First-principles data

Ba7BiCu4Ir4O24 (P1, triclinic) was studied in r2SCAN+U, where its crystallographic density Dx equals 8.00 g cm⁻³, its E_hull (compound itself excluded from the hull) equals 26 meV per atom and its electronic DOS g(EF) equals 0.07 per eV per atom. LaRuGe (P21/c, monoclinic) was studied in DFT-r2SCAN, where its crystallographic density Dx equals 7.97 g cm⁻³, its E_hull (compound itself excluded from the hull) equals 77 meV per atom, its atomization energy per atom equals 5.37 eV per atom and its electronic DOS g(EF) equals 0.36 per eV per atom.